{"formula": "Zn5Al2S8", "sg": "I-4m2", "xc": "DD-r2SCANH with spin-orbit coupling", "computed band gap [eV]": 4.20}
{"formula": "Rb2Te5", "sg": "C2/m, #12", "xc": "HSE06", "computed band gap [eV]": 0.83}
{"formula": "NbScN2", "sg": "P63/mmc, #194", "xc": "HSE06", "computed band gap [eV]": 0.40}
{"formula": "CaSiF6", "sg": "R-3, #148", "xc": "GW (G0W0@r2SCAN)", "computed band gap [eV]": 13.28}